Calculated properties

r²SCAN+rVV10 run on α-cristobalite SiO2(101) with 4.9 single silanols per nm², reaction O-H* + Cr(acac)3 → O-Cr(acac)2* + Hacac (first ligand exchange), 1.63 nm² cell (remark: not checked against measurements) finished: desorption energy of the gaseous product = 1.47 eV
r²SCAN+rVV10 run on Si(100)-(2×1), with one H on each dimer atom, reaction Si-H* + AlH3(NMe3) → Si-AlH2(NMe3)* + H2 (ligand exchange on a hydrogen-ended surface), 1.18 nm² cell (remark: not checked against measurements; includes a rearrangement after desorption) finished: desorption energy of the gaseous product = -0.09 eV